Calculated properties

BaAgSn3 (I4mm)
functional: r2SCAN
D_calc: 6.878 g/cc
nearest-neighbor distance averaged over all atoms: 2.984 Å
cell parameter a: 5.048 Å
lattice constant c: 11.39 Å
mean distance between the silver site and the 5 closest atoms: 2.813 Å

PdTa (Pmma)
functional: PBEsol
D_calc: 15.09 g/cc
nearest-neighbor distance averaged over all atoms: 2.773 Å
cell parameter a: 4.578 Å
lattice parameter b: 2.773 Å
lattice constant c: 4.983 Å
mean distance between the tantalum site and the 12 closest atoms: 2.824 Å